Calculated properties

When In4Sn3O12 (R-3) is measured, the optical gap is 3.5 eV (rough estimate from transmission spectrum, degenerate n-type sputtered film, optical transmission). When In4Sn3O12 (phase not stated) is measured, the optical gap is 3.5 eV (film, 1e+21 carriers per cm³, 298 K, rough value, sputtered at room temperature, degenerate n-type, optical transmission). DFT (r2SCAN) predicts that In4Sn3O12 (P1) has a calculated lowest direct bandgap of 1.82 eV and a calculated SOC-corrected band gap of 1.79 eV.

DFT (r2SCAN) predicts that N₂Ti₅(0 0 1) (C2/c, monoclinic) (outermost layer Ti, subsurface Ti and N) has a WF of 2.94 eV.

hybrid DFT (HSE06) predicts that F incorporated on the S sublattice in MgS (magnesium sulphide) (R3m, rhombohedral) (3a position with (x, y, z) = (0, 0, 0.53)) has an E(0/+) - E_VBM of 3.73 eV, a donor ionization energy (0/+) of 0.80 eV, an acceptor ionization energy (-/0) of 3.91 eV and an E_CBM - E(-/0) of 0.62 eV.

r2SCAN on a learned potential's paths predicts that Cuᵢ migration in Cu₃Se₃TaTe (R3m, rhombohedral) (ion charge: 1, path: the easiest) has an activation energy for migration of 0.17 eV.

r2SCAN+rVV10 with HSE06 band edges gives N incorporated on the Te sublattice in ordered ZnTe₀.₇₅Se₀.₂₅ (P-43m, cubic) (at the defect's most favorable μ limit) a formation energy in the 0 charge state with the Fermi level at the valence band maximum of 2.51 eV and a formation energy in the -1 charge state with the Fermi level at the valence band maximum of 2.59 eV.

hybrid DFT (HSE06) predicts that ordered ZnTe₀.₈S₀.₂(0 1 0) (Imm2, orthorhombic) (outermost layer Te, subsurface Zn and Zn, from the bulk band edges) has an ionization potential (IP) of 5.50 eV.

r2SCAN+rVV10 predicts that SbTbZr(1 0 1) (I4/mmm, tetragonal) (outermost layer half a plane of Tb, subsurface Sb) has a WF of 3.50 eV.

DFT (r2SCAN) gives CaFe2O4-type strontium indate(1 0 1) (outermost layer O (out of InO), subsurface O, In (out of InO) and Sr) an offset of occupied surface levels above the VB edge of 0.99 eV, an energy of the lowest unoccupied surface state below the CBM of 0.30 eV and an average surface stress (fxx + fyy)/2 (positive in tension) of 0.9 N/m.

DD-RSH-CAM predicts that S incorporated on the As sublattice in As₄Ba₃Si₂ (C2/c, monoclinic) (Wyckoff position 8f (0.24, 0.43, 0.25)) has an E(0/+) - E_VBM of 1.41 eV and a donor ionization energy (0/+) of 0.02 eV.

DFT (r2SCAN) predicts that a random solid solution of LaIn₀.₅Sc₀.₅O₃ (Pnma, orthorhombic) has a formation energy of -3.31 eV/atom.

DFT (r2SCAN) gives BaO₃Sr₂(10-10) (P-3m1, trigonal) (outermost layer O (out of SrO), subsurface Sr (out of SrO) and BaO, from the bulk band edges) an ionization potential (IP) of 4.79 eV.

DFT (r2SCAN) gives a single Ca ↔ Cu site swap in CaCuO₇P₂ (P2₁/c, monoclinic) (charge: 0) a ΔE for site exchange of a nearby atom pair of 1.96 eV.

r2SCAN with HSE06 band edges gives O on As's site in Zn2Sn2As3N (C2) (site 2a at 0 0.73 0, in equilibrium with the phases into which the crystal would decompose) a formation energy in the +1 charge state with the Fermi level at the valence band maximum of 0.81 eV and a formation energy in the 0 charge state with the Fermi level at the valence band maximum of 1.08 eV.

r2SCAN+rVV10 predicts that a random solid solution of Bi₈Te₄.₅Se₄.₅ (R-3m, rhombohedral) has an atomic volume of 32.5 Å³/atom.

hybrid DFT (HSE06) gives the N vacancy in cubic boron nitride (remark: v_N(-3) can rearrange into a lower defect; v_N(-3) has rearranged away from the named sites; v_N can rearrange into a lower defect; at or just beyond a band edge in HSE06) an E(3-/-) - E_VBM of 5.92 eV and an E_CBM - E(3-/-) of -0.13 eV.

DFT (r2SCAN) gives CoO₄PdZn (Imma, orthorhombic) a minimum Co–O interatomic distance of 1.91 Å, a minimum Zn–O interatomic distance of 1.97 Å and a minimum Pd–O interatomic distance of 2.02 Å.

DFT (r2SCAN) predicts that the (11-21) surface of ErAgPb (P-62m) (ending in half a plane of AgPb over Er and, on the other side, ending in half a plane of AgPb over 2 Pb) has an average surface formation energy of 1.04 J m-2 and an average isotropic surface stress (positive = tensile) of 1.0 N/m.

hybrid DFT (HSE06) gives the (001) surface of Sr3AlN3 (P21/c) (ending in Sr over N, from the bulk band edges) an ionization potential (IP) of 2.49 eV.

r2SCAN+rVV10 with HSE06 band edges gives a P self-interstitial in cadmium tin phosphide chalcopyrite a ZPL energy for hole capture by the 0 charge state of 0.90 eV and a reorganisation energy λ for hole capture by a centre of charge 0 of 0.66 eV.

DFT (r2SCAN) predicts that Ge₆Mn₆Sc(0001) (P6/mmm, hexagonal) (outermost layer 2 Ge, subsurface Ge and, on the other side, outermost layer Ge, subsurface 3 Mn) has an average surface formation energy of 1.57 J m-2 and an average isotropic surface stress (positive = tensile) of 1.6 N/m.

r2SCAN+rVV10 predicts that AuBrTe (P2₁/c, monoclinic) has an E_vac − E_CBM (monolayer) of 4.95 eV, a geometric thickness of one layer (without vdW radii) of 4.19 Å, a bulk interlayer spacing of 6.36 Å and a min. interlayer contact length of 3.39 Å.

PBE0 gives Mg incorporated on the Zr sublattice paired with F in an interstitial position in monoclinic zirconium dioxide (P2₁/c, monoclinic) (remark: Mg_Zr–F_i(-1) can rearrange into a lower defect; Mg_Zr–F_i can rearrange into a lower defect; F_i can rearrange into a lower defect) an Eb (> 0 is attractive) for Mg_Zr⁰ + Fᵢ⁻ → (Mg_Zr-Fᵢ)⁻ of 1.51 eV.

hybrid DFT (HSE06) gives the (001) surface of La2OSe2 (Pnma) (ending in Se over La, La, O, Se and Se, from the bulk band edges) an electron affinity of 3.73 eV.

DFT (r2SCAN) gives the (110) surface of TaW (Pm-3m) (ending in TaW over TaW) an average surface stress (fxx + fyy)/2 (positive in tension) of 4.6 N/m.

r2SCAN with HSE06 band edges gives K on Ba's site in Ba2YTaO6 (I4/m) a luminescence band width at 300 K for capture of an electron by the defect with charge 0 of 0.70 eV.

hybrid DFT (HSE06) gives C₅H₅CoN₅O₃(0 1 0) (P-1, triclinic) (outermost layer N, subsurface H, from the bulk band edges) an ionization potential (IP) of 6.94 eV.

r2SCAN+rVV10 with HSE06 band edges gives the Se vacancy in monoclinic arsenic selenide (Wyckoff 4e, x = 0.13, y = 0.62, z = 0.6) (remark: further charges may be stable) a luminescence band width at 300 K for capture of an electron by the defect with charge +2 of 0.40 eV.

DFT (r2SCAN) predicts that Li incorporated on the Zn sublattice paired with the In vacancy in InGaZnO₄ (IGZO) (P2/m, monoclinic) (ordered arrangement of the alloy atoms) (remark: Li_Zn–v_In(-4) may not be converged; Li_Zn–v_In can rearrange into a lower defect) has an Eb (> 0 is attractive) for Li_Zn⁻ + V_In³⁻ → (Li_Zn-V_In)⁴⁻ of -1.05 eV.

r2SCAN with HSE06 band edges predicts that an As self-interstitial in As₂SrZn₂ (P-3m1, trigonal) (remark: further charges may be stable) has an E(-/+) - E_VBM of 0.55 eV and an E_CBM - E(-/+) of 0.59 eV.

r2SCAN+rVV10 with HSE06 band edges gives Mg vacancy in Cu2MgSiTe3S (Cm) (remark: further charges may be stable) an E(2-/-) - E_VBM of 0.32 eV and an E_CBM - E(2-/-) of 1.40 eV.

r2SCAN+rVV10 predicts that ordered Mg₀.₂₅Hg₀.₇₅Se(1 0 1) (I-42m, tetragonal) (outermost layer half a plane of Hg, subsurface Se and Hg) has a surface energy per unit area of 0.40 J m-2.

r2SCAN with HSE06 band edges gives S incorporated on the As sublattice in As₃Sr₂Zn₂ (C2/m, monoclinic) (most favourable growth environment for this defect, position 4i, (x, y, z) = (0.35, 0, 0.71)) a formation energy in the +1 charge state with the Fermi level at the valence band maximum of 1.19 eV and a formation energy in the 0 charge state with the Fermi level at the valence band maximum of 1.83 eV.